First-principles data

DFT (PBEsol) run on MgTaZn2 in Fm-3m finished: density of states within about 0.2 eV of the Fermi level = 0.899 states/eV per atom, mean Fermi velocity = 3.197 10⁵ m/s, shear modulus (Hill average) = 32.80 GPa, Young's modulus (Hill average) = 89.53 GPa, elastic constant C11 = 123.3 GPa, elastic constant C12 = 103.6 GPa
DFT (PBEsol) run on YLuCuO2 in I4mm, No. 107 finished: density of states within about 0.2 eV of the Fermi level = 0.213 states/eV per atom, shear modulus (Hill average) = 30.92 GPa, Young's modulus (Hill average) = 82.76 GPa, elastic constant C11 = 151.1 GPa, elastic constant C12 = 77.62 GPa, elastic constant C13 = 44.32 GPa